Calculated properties

compound; space group; functional; heat of formation [eV/atom]
B1 S3 Tl3; R3m; r²SCAN+rVV10; -0.48
Ba1 F6 Pb1 Sn1; Cmcm; r²SCAN+rVV10; -3.06